Within PET-OMAD-S (machine-learned potential), SrAg2SeTe in No. 156 ((10-10) in-plane biaxial strain of -1.5%) is found to have a volume of 26 Å³/atom. Within WC, the calcium indium antimonide CaIn2Sb in No. 123 is found to have a density of states within about 0.2 eV of the Fermi level of 0.424 states/eV per atom.